DFT results

Compound	Case	Functional	Remark	Result
free-standing HfO₂ slab (parent phase: cubic Fm-3m, orientation: (110), cation layers: 7)	pristine surface, fixed symmetry	one-shot HSE06 on r2SCAN+rVV10 orbitals and geometries	this method missed its lab check; keeps its phase only while its symmetry is held; the k-mesh can miss a band edge	IE from the bulk valence band edge (two-face mean) 6.29 eV
isolated slab with 7 metal-atom layers built from bulk antipolar Pbca ZrO₂ in the (100) orientation	clean slab, indexed to a 10.1 × 5.3 × 5.1 Å bulk cell	r2SCAN+rVV10	the same calculation in HSE06 missed its lab check; the k-mesh can miss a band edge	ionisation energy I from bulk Ev at the face with higher E_vac 7.80 eV; ionisation potential from the bulk valence band maximum at the lower-vacuum-level face 7.70 eV